Calculations on the Sb_Ta defect in a sheet of tantalum(IV) selenide (dopant: Sb, 25%) with DFT-r2SCAN yield a workfunction of 5.62 eV.
With DFT-r2SCAN, we obtain for SrH2 (Fm-3m) a formation energy of -0.63 eV/atom. Experimentally, SrH2 (Pnma) has a formation enthalpy of -176.6 kJ/mol, or -0.60999 eV/atom (combustion or solution calorimetry).
With DFT-PBEsol, we obtain for a TaVRu₂(110) slab (No. 123) (6.2 Å thick layer) a γ_surf of 2.91 J/m².
With PW91, we obtain for GaAlS₃ (No. 9) (remark: doubtful: it includes the strain energy of another functional's geometry) a formation energy of -0.90 eV/atom.
With HSE06@PBE, we obtain for a tetragonal hafnium(IV) oxide(100) slab (7.2 Å thick layer) an ionisation energy of 7.13 eV.
Calculations on a (0001)-oriented film of nickel (about 12 Å thick, with copper in place of the outermost nickel) with DFT-PBEsol yield a mean nearest-neighbor separation of 2.444 Å, a thickness d from the bottommost to the topmost atom of 10.12 Å and a distance from a substituent to the closest unsubstituted atom of the slab of 2.490 Å.
Calculations on the Sb_Mg defect (next to 1 S and 3 Te) in Mg₃S₂Te (No. 156) (1 out of 12) with DFT-r2SCAN yield a unit cell dimension a of 4.164 Å, a length of lattice vector c of 10.67 Å, an avg. dopant–NN distance (4 neighbors) of 2.998 Å and a volumetric strain based on volume per atom of 2.530 %.
Calculations on Pb₃S₂Se (No. 139) with DFT-PBEsol yield a formation energy of -0.55 eV/atom.